Within r2SCAN + SOC, holes in Ba<sub>2</sub>GeTe<sub>2</sub>Se<sub>2</sub> in P2<sub>1</sub>/m, monoclinic (remark: The undoped crystal's own electrons and holes change the coefficient by 10 μV/K or more up to 10¹⁸ per cm³ at 900 K, and the second set's often at heavier doping and lower temperature too. Those values hang on the gap, and on giving electrons and holes the same relaxation time. r2SCAN usually makes a gap too narrow. HSE06 gives these bands a gap of 1.42 eV) is found to have a Seebeck coefficient at 600 K and a carrier concentration of 1e+18 cm⁻³ of 523 uV/K, a Seebeck coefficient at 600 K and a carrier concentration of 1e+19 cm⁻³ of 328 uV/K, a Seebeck coefficient at 600 K and a carrier concentration of 1e+20 cm⁻³ of 153 uV/K and a Seebeck coefficient at 600 K and a carrier concentration of 1e+21 cm⁻³ of 41 uV/K.
zinc-blende GaP in F-43m was studied in r²SCAN, where its k²_max (thickness-shear mode) equals 0.3 %, its maximum e<sub>31</sub>,f equals 0.14 C/m2 and its maximum thin-film energy harvesting figure of merit equals 0.2 GPa.
Within r2SCAN and r2SCAN+rVV10, Cu<sub>3</sub>NbTe<sub>3</sub>Se in R3m, rhombohedral is found to have a clamped-ion dielectric permittivity ε(∞) of 8.87, a lattice contribution to the static dielectric constant of 0.33, an index of refraction (n) of 2.98, an optical birefringence of 0.104, a sub-gap reflectivity R of 0.247 and an electronic polarizability of 34.4 Å³ per formula unit.
Within HSE06, the Se 3d5/2 core level of Sb4Se3S3 in P21/m is found to have a binding energy E<sub>B</sub> (E<sub>VBM</sub> = 0) of 52.48 eV.
Within r²SCAN, Pr<sub>3</sub>Si<sub>2</sub>O<sub>7</sub>Cl<sub>3</sub> in P2<sub>1</sub>, monoclinic is found to have a square root of the per-axis mean-square displacement (MSD) of Pr at 298 K of 0.076 Å, a square root of the per-axis mean-square displacement (MSD) of Si at 298 K of 0.068 Å, a square root of the per-axis mean-square displacement (MSD) of O at 298 K of 0.090 Å and a square root of the per-axis mean-square displacement (MSD) of Cl at 298 K of 0.104 Å.
Within r2SCAN+rVV10, GaSiSe in R-3m, rhombohedral (at 600 kelvin) is found to have an a-axis lattice thermal conductivity of 16 W/m·K, a κ<sub>L</sub>,b of 16 W/m·K and a c-axis lattice thermal conductivity of 1.2 W/m·K.
Ba<sub>2</sub>SeF<sub>2</sub> in I4/mmm, tetragonal (at 300 kelvin) was studied in r2SCAN+rVV10, where its κ<sub>lat</sub> equals 4.1 W/m·K, its κ<sub>L</sub> (isotopically pure) equals 4.2 W/m·K, its lattice thermal conductivity including grain-boundary scattering (100 nm grains) equals 3.0 W/m·K, its thermal diffusivity of the lattice equals 2.5 mm²/s, its C<sub>V</sub> equals 1.63 MJ/(m³ K) and its anharmonic linewidth/frequency (heat-capacity-weighted, %) equals 1.9.
C<sub>8</sub>H<sub>12</sub>MnN<sub>2</sub>O<sub>4</sub>S in Pmc2<sub>1</sub>, orthorhombic was studied in r2SCAN+rVV10 (remark: without LO-TO splitting), where its highest phonon wavenumber at q = 0 (without LO–TO splitting) equals 3505 cm⁻¹.
Within r2SCAN + SOC, electrons in ScIn3S6 in R3 is found to have a Seebeck coefficient at 300 K and a carrier concentration of 1e+18 cm⁻³ of -439 uV/K, a Seebeck coefficient at 300 K and a carrier concentration of 1e+19 cm⁻³ of -246 uV/K, a Seebeck coefficient at 300 K and a carrier concentration of 1e+20 cm⁻³ of -90 uV/K and a Seebeck coefficient at 300 K and a carrier concentration of 1e+21 cm⁻³ of -58 uV/K.
Within r2SCAN + SOC, wurtzite-stannite Cu<sub>2</sub>CdGeS<sub>4</sub> (remark: The undoped crystal's own electrons and holes change the coefficient by 10 μV/K or more up to 10¹⁹ per cm³ at 900 K, and the second set's often at heavier doping and lower temperature too. Those values hang on the gap, and on giving electrons and holes the same relaxation time. r2SCAN usually makes a gap too narrow. HSE06 gives these bands a gap of 1.67 eV) is found to have an intrinsic carrier concentration at 600 K of 1.1e+16 cm⁻³ and an intrinsic carrier concentration at 900 K of 3.4e+17 cm⁻³.
Within r2SCAN+U, YFeO4 in I41/amd (at 300 K) is found to have a cutoff frequency for 50% of the phonon heat transport of 75 cm⁻¹ and a cutoff frequency for 90% of the phonon heat transport of 187 cm⁻¹.
Hf<sub>2</sub>S in P6<sub>3</sub>/mmc, hexagonal was studied in r²SCAN, where its volume per atom equals 19 Å^3/atom.
Within r2SCAN + SOC, holes in Ba2LaSbO6 in R-3 is found to have a maximum S²σ/τ at 300 K of 23 ×10¹⁰ W/(m K² s), a maximum S²σ/τ at 600 K of 27 ×10¹⁰ W/(m K² s) and a maximum S²σ/τ at 900 K of 31 ×10¹⁰ W/(m K² s).
Measurements on InP (zincblende, F-43m) find a Debye temperature of 321 K (0 K). Within r²SCAN, rock-salt InP in Fm-3m, cubic is found to have a max. phonon frequency of 271 cm⁻¹, a mean phonon frequency of 144 cm⁻¹, a Debye temp. (from avg. phonon frequency) of 276 K, a widest phononic band gap of 0 cm⁻¹, a zero-point vibrational energy of 26.7 meV per atom and a gravimetric heat capacity at constant volume (298 K) of 0.326 J/(g K).
SnSO<sub>4</sub> in P-1, triclinic was studied in r2SCAN+rVV10, where its gravimetric heat capacity at constant volume (298 K) equals 0.472 J/(g K).
Holes in Ba4HfTi3O12 in I4mm was studied in HSE06 + SOC, where its Seebeck coefficient at 300 K and a carrier concentration of 1e+18 cm⁻³ equals 636 uV/K, its Seebeck coefficient at 300 K and a carrier concentration of 1e+19 cm⁻³ equals 438 uV/K, its Seebeck coefficient at 300 K and a carrier concentration of 1e+20 cm⁻³ equals 246 uV/K and its Seebeck coefficient at 300 K and a carrier concentration of 1e+21 cm⁻³ equals 81 uV/K.